Calculated properties

r²SCAN run on zb-GaN:Sr,Ge with Sr on 12.5% and Ge on 12.5% of cation sites, stress-free, one quasi-random Ga36Sr6Ge6N48 cell (remark: the same calculation in HSE06 missed its lab check) finished: calculated bandgap (counting any defect levels) = 1.0 eV
LDA run on In-substituted polar orthorhombic HfO2 with In on 6.25% of cation sites and 1.56% of the O sites vacant to compensate it, clamped to the polar phase's (111) plane at -2% biaxial strain, in its own lowest orientation, one quasi-random Hf30In2O63 cell (remark: not checked against measurements) finished: calculated bandgap (counting any defect levels) = 3.5 eV
HSE06 on r²SCAN+rVV10 geometries run on cubic rocksalt (B1) AlN with gallium and lutetium substituting 8.33% and 8.33% of the cations, respectively, stress-free, one quasi-random Al40Ga4Lu4N48 cell (remark: this method missed its lab check) finished: calculated bandgap (counting any defect levels) = 4.5 eV
HSE06 on r²SCAN+rVV10 geometries run on layered hexagonal (held flat) GaN with Mg on 4.17% of the cation sites and Ta on 2.08% of the cation sites, stress-free, one quasi-random Ga45Mg2TaN48 cell (remark: this method missed its lab check) finished: calculated bandgap (counting any defect levels) = 2.7 eV
optB86b-vdW run on a bilayer of WSiGeN4 (N-Ge-N-W-N-Si-N from the bottom) on WSi2N4 in AbBcBbA CaAbAaC stacking, sites lettered from the bottom, anions in capitals, strained to a common lattice (remark: not checked against measurements) finished: calculated bandgap = 1.4 eV
r²SCAN+rVV10 run on (111)-oriented rock-salt MgO/BeO superlattice, 4 and 2 cation planes in turn, stress-free, space group P21/m (remark: not checked against measurements) finished: calculated bandgap = 5.9 eV
r²SCAN run on Tb:ZrO2 in the antipolar Pbca phase, 12.5 cation% Tb, with compensating V_O on 3.12% of O sites, stress-free, one quasi-random Zr28Tb4O62 cell (remark: not checked against measurements; 4f levels left out) finished: calculated bandgap (counting any defect levels) = 4.1 eV
HSE06 on r²SCAN+rVV10 geometries run on orthorhombic antipolar ZrO2 (space group No. 61, Pbca) containing zinc on 6.25% and molybdenum on 6.25% of its cation sites, stress-free, one quasi-random Zr28Zn2Mo2O64 cell (remark: not checked against measurements) finished: calculated bandgap (counting any defect levels) = 3.2 eV
HSE06 on r²SCAN+rVV10 geometries run on wurtzite-structure AlN containing 8.33 at.% calcium and 8.33 at.% zirconium relative to total cations, (0001) film at -3% biaxial strain, one quasi-random Al40Ca4Zr4N48 cell, uniform polarization reversal through the layered hexagonal structure finished: calculated bandgap (at the transition state) = 3.5 eV
r²SCAN run on polar orthorhombic (Pca21) HfO2 with Ce on 12.5% of the cation sites, (111) film at -2% biaxial strain, one quasi-random Hf28Ce4O64 cell (remark: not checked against measurements) finished: calculated bandgap (counting any defect levels) = 2.4 eV
HSE06 on r²SCAN+rVV10 geometries run on Ca-substituted polar orthorhombic Hf0.25Zr0.75O2 with Ca on 3.12% of cation sites and 1.56% of the O sites vacant to compensate it, stress-free, one quasi-random Zr24Hf7CaO63 cell (remark: not checked against measurements) finished: calculated bandgap (counting any defect levels) = 5.0 eV
HSE06 on r²SCAN+rVV10 geometries run on rock salt GaN with Li on 12.5% of the cation sites and P on 12.5% of the cation sites, stress-free, one quasi-random Ga36Li6P6N48 cell (remark: this method missed its lab check) finished: calculated bandgap (counting any defect levels) = 2.2 eV